First-principles data

Cu (Fm-3m), cleavage fracture on a (111) plane decorated with S_Cu substitutional defects, 18.09 S per nm² or 1 per primitive cell of the plane, neutral cell, cut between atomic planes 2.06 Å apart by r2SCAN -> rigid separation energy (at a rigid opening of 0.25 Å) 0.158 J/m², rigid separation energy (at a rigid opening of 0.35 Å) 0.252 J/m², rigid separation energy (at a rigid opening of 0.45 Å) 0.348 J/m², rigid separation energy (at a rigid opening of 0.65 Å) 0.524 J/m², rigid separation energy (at a rigid opening of 0.9 Å) 0.702 J/m², rigid separation energy (at a rigid opening of 1.4 Å) 0.935 J/m²